r²SCAN gives an In atom (bonded to 5 O; to 6 O without the defect; 3.71 Å from the defect) at an O vacancy holding one H (charge +1; as H on metal; the missing O was bonded to 3 In and 1 Ga; nearest metals In at 1.9 Å, In at 2.5 Å, In at 2.6 Å, Ga at 2.7 Å and Zn at 3.0 Å) in amorphous In-Ga-Zn oxide (In:Ga:Zn = 1:2:1) (remark: not checked against measurements; a learned potential made the glass; includes a lasting rearrangement of the glass; without the cell's charged background, about 0.2 eV higher per unit of positive charge; with the core hole its sign may differ) an initial-state In 1s binding-energy shift (relative to its element's mean in the defect-free film) of 0.19 eV and an initial-state In 1s binding-energy shift (relative to the same atom without the defect) of -0.10 eV.